First-principles data

NaAgI2 (P4/mmm, #123); r2SCAN with spin-orbit coupling; VBM spin splitting (r2SCAN) 0.000 meV; αR (VBM, r2SCAN) 0.00 eV Å; CBM spin splitting (r2SCAN) 0.000 meV; αR (CBM, r2SCAN) 0.00 eV Å; r2SCAN VBM valley splitting 0.000 meV